DFT results

Within PBEsol, vanadium replacing scandium in Sc₂C in #164 (sublattice concentration 1/18) is found to have a substitution energy E_sub of 0.6 eV.

a (10-10)-oriented CaCuBi surface in #186 (film thickness 8.0 Å) was studied in PBEsol (remark: doubtful: the gap is so narrow that the bands may be crossed or inverted), where its calculated direct gap E_g,dir equals 0.080 eV.

Within optB86b-vdW, a (10-10)-oriented InTeS₂ surface in #166 (film thickness 5.4 Å) (remark: doubtful) is found to have a near-Fermi-level density of states (DOS, window half-width ≈ 0.2 eV) of 0.458 states/eV per atom.

The (110) surface of NbPt2 in I4/mmm (9.6 Å film) was studied in vdW-DF-cx, where its near-Fermi-level density of states (DOS, window half-width ≈ 0.2 eV) equals 0.627 states/eV per atom.

Fe substituting for Co in CoNiB in Fdd2 (1 in 8) was studied in r2SCAN, where its near-Fermi-level density of states (DOS, window half-width ≈ 0.4 eV) equals 0.676 states/eV per atom, its spin polarization P close to the Fermi level equals -33.38 %, its cell spin magnetic moment equals 6.13 μ_B and its largest local magnetic moment (spin contribution) equals 2.356 μ_B.

Within r2SCAN+D3(BJ)-ATM, indium replacing germanium in Ba₃GeO₅ in #215 (sublattice concentration 1/4) is found to have a cell spin magnetic moment of 1 μ_B and a largest local magnetic moment (spin contribution) of 0.250 μ_B.

a (0 1 0)-oriented Mg₂Zn₂S₃Te surface in #8 (film thickness 10.0 Å) was studied in HSE12, where its ionisation energy equals 6.5 eV.

Within PBEsol+DMFT, Sc substituting for Y in Y2NiAs2 in P63/mmc (1 in 12) is found to have a largest persistent d-electron local moment in the paramagnet of 0.048 μ_B and a largest instantaneous d-shell moment m_inst of 0.966 μ_B.

A neutral sulfur antisite on the arsenic site in keutschite (AgCu₂AsS₄) (supercell of 40 atoms) was studied in HISS, where its calculated electronic gap between occupied and empty levels equals 0.891 eV, its cell spin magnetic moment equals 1 μ_B and its largest local magnetic moment (spin contribution) equals 0.153 μ_B.

Within r2SCAN, a two-dimensional structure of LiYI₄ in #10 (2 ML) is found to have an ionisation energy of 6.7 eV.

Within PBEsol+DMFT, Nb₂Pt₃ in #71 is found to have a largest persistent d-electron local moment in the paramagnet of 0.067 μ_B, a largest instantaneous d-shell moment m_inst of 1.721 μ_B and a QP mass enhancement of 1.074.

Silver replacing rhodium in TiVRhGa in #216 (sublattice concentration 1/8) was studied in r2SCAN, where its cell spin magnetic moment equals 25.94 μ_B and its largest local magnetic moment (spin contribution) equals 2.498 μ_B.

Within PBEsol, Nb₅CrMn₄ in #123 is found to have a magnetic moment of 0.0 μ_B/atom.

Within PBEsol, a (11-20)-oriented InAlPSb surface in #156 (film thickness 4.2 Å) is found to have an E_surf of 0.5 J m⁻².

Silver replacing iridium in Mg₃Y₃Ir₂Al in #157 (sublattice concentration 1/6) was studied in AM05 (remark: doubtful: it includes the strain energy of another functional's geometry), where its substitution energy E_sub equals 0.5 eV.

Barium replacing yttrium (site 2 of 2) in hexagonal YInO₃ in #185 (sublattice concentration 1/6) was studied in TASK, where its cell spin magnetic moment equals 1 μ_B and its largest local magnetic moment (spin contribution) equals 0.096 μ_B.